amorphous InGaZnO_x (In/Ga/Zn molar ratio 4/2/3), In atom (bonded to 4 O and 1 H; to 5 O without the defect; 2.32 Å from the defect) at interstitial H (charge -1; as H on metal; nearest metals In at 2.0 Å, In at 2.0 Å, In at 2.3 Å, Zn at 3.0 Å and Zn at 3.0 Å) | LAK on r²SCAN geometries (remark: such values missed their lab check, which had only other elements; a learned potential made the glass; usually not the lowest form at this charge; includes a lasting rearrangement of the glass) | ¹¹⁵In NQCC (C_Q): 220 MHz
low-density non-crystalline InGaZnO₄ (mass density 5.53 g/cm³), In atom (bonded to 5 O at 2.10 to 2.18 Å), quenched structure 2, no defects | r²SCAN with semicore states (remark: such values missed their lab check, which had only other elements; a learned potential made the glass) | ¹¹⁵In NQCC (C_Q): 191 MHz
amorphous InGaZnO_x (In/Ga/Zn molar ratio 3/1/2), In atom (neighbours O at 2.13, 2.22, 2.24, 2.27 and 2.48 Å; H at 1.74 Å; nearest metal Zn at 3.16 Å; 1.74 Å from the defect) at interstitial H (charge -1; as H on metal; nearest metals In at 1.7 Å, In at 3.1 Å, In at 3.3 Å, Ga at 3.6 Å and Zn at 3.7 Å) | LAK on r²SCAN geometries (remark: such values missed their lab check, which had only other elements; a learned potential made the glass; usually not the lowest form at this charge) | ¹¹⁵In NQCC (C_Q): -446 MHz | electric field gradient asymmetry parameter: 0.45
amorphous In-Ga-O with In:Ga = 1:5, In atom (bonded to 5 O; 3.53 Å from the defect) at an O vacancy (charge +2; the missing O was bonded to 4 Ga; nearest metals Ga at 2.2 Å, Ga at 2.2 Å, Ga at 2.5 Å, Ga at 2.7 Å and Ga at 3.5 Å) | HSE06 on r²SCAN geometries (remark: such values missed their lab check, which had only other elements; a learned potential made the glass) | ¹¹⁵In NQCC (C_Q): 298 MHz
amorphous In-Ga-Zn oxide (In:Ga:Zn = 2:1:1), In atom (bonded to 6 O at 2.04 to 2.34 Å), defect-free, quenched sample 4 | HSE06 on r²SCAN geometries (remark: such values missed their lab check, which had only other elements; a learned potential made the glass; the sign means little, as η is near 1) | ¹¹⁵In NQCC (C_Q): 164 MHz
amorphous InGaZnO_x (In/Ga/Zn molar ratio 1/1/2), In atom (with a share of the trapped electrons; neighbours O at 2.05, 2.12, 2.22 and 2.36 Å; nearest metal In at 2.74 Å; 2.78 Å from the defect) at interstitial H (charge -1; as a hydroxyl; nearest metals Ga at 2.4 Å, In at 2.7 Å, In at 2.8 Å, Zn at 3.0 Å and In at 3.0 Å) | HSE06 on r²SCAN geometries (remark: such values missed their lab check, which had only other elements; a learned potential made the glass; it may ionize in a larger cell; metals trap two of the electrons, and in HSE06 such forms are almost never as stable as charge +1; includes a lasting rearrangement of the glass) | ¹¹⁵In NQCC (C_Q): -375 MHz | electric field gradient asymmetry parameter: 0.57
amorphous InGaZnO_x (In/Ga/Zn molar ratio 4/1/1), In atom (bonded to 5 O; to 6 O without the defect; 2.41 Å from the defect) at an O vacancy holding two H (charge +2; as one H on metal and a hydroxyl; the missing O was bonded to 3 In and 1 Zn; nearest metals Zn at 1.9 Å, In at 2.1 Å, In at 2.2 Å, In at 2.4 Å and In at 3.6 Å) | r2SCAN (remark: such values missed their lab check, which had only other elements; a learned potential made the glass; the sign means little, as η is near 1) | ¹¹⁵In NQCC (C_Q): -191 MHz | electric field gradient asymmetry parameter: 0.92
amorphous In-Ga-O with In:Ga = 1:1, In atom (with a share of the trapped electrons; neighbours O at 2.15, 2.24, 2.24, 2.30 and 2.44 Å; nearest metal Ga at 2.68 Å; 2.86 Å from the defect) at interstitial H (charge -1; as a hydroxyl; nearest metals Ga at 2.4 Å, Ga at 2.5 Å, Ga at 2.5 Å, Ga at 2.8 Å and In at 2.9 Å) | r2SCAN (remark: such values missed their lab check, which had only other elements; a learned potential made the glass; it may ionize in a larger cell; metals trap two of the electrons, and in HSE06 such forms are almost never as stable as charge +1; includes a lasting rearrangement of the glass) | ¹¹⁵In NQCC (C_Q): -298 MHz | electric field gradient asymmetry parameter: 0.75
amorphous InGaZnO_x (In/Ga/Zn molar ratio 10/1/1), In atom (bonded to 6 O at 2.12 to 2.41 Å), quenched structure 3, no defects | HSE06 on r²SCAN geometries (remark: such values missed their lab check, which had only other elements; a learned potential made the glass) | ¹¹⁵In NQCC (C_Q): -240 MHz
amorphous In-Zn-O with In:Zn = 5:1, In atom (bonded to 5 O; to 6 O without the defect; 2.62 Å from the defect) at an O vacancy holding one H (charge +1; as H on metal; the missing O was bonded to 4 In and 1 Zn; nearest metals Zn at 1.9 Å, In at 2.4 Å, In at 2.6 Å, In at 2.8 Å and In at 2.8 Å) | r2SCAN (remark: such values missed their lab check, which had only other elements; a learned potential made the glass) | ¹¹⁵In NQCC (C_Q): -189 MHz | electric field gradient asymmetry parameter: 0.21